Q: What does HISS give for V_O defect in amorphous In-Ga oxide, In/Ga = 1/1 (mean over samples, EF = E_CBM, vs. ½O2) (remark: a learned potential made the glass; not checked against measurements)?
A: The ΔEf of the most stable configuration among the sites, q = +2 is 2.82 eV and the ΔEf of the most stable configuration among the sites, q = 0 is 2.75 eV.

Q: What does r2SCAN+rVV10 give for the reaction N-H* + Ru(EtCp)(NC4H4) → N-Ru(EtCp)* + pyrrole (Ru(EtCp)(NC4H4) = (ethylcyclopentadienyl)(pyrrolyl)ruthenium) at a full inhibitor layer of acetylacetone (enol) (bound by Hacac + NH2* → C5H7O2* + NH3; 3.4 per nm²), less one molecule per cell, on amorphous Si3N4 with surface densities of 4.3 NH2 and 4.3 NH per nm² (slab cell with a surface area of 1.16 nm²) (remark: one patch of a glass that a learned potential made; the slab has a lower form)?
A: The Bader charge on the reacting H atom in the transition state is 0.52 e and the Bader charge on the reacting Ru atom in the transition state is 0.73 e.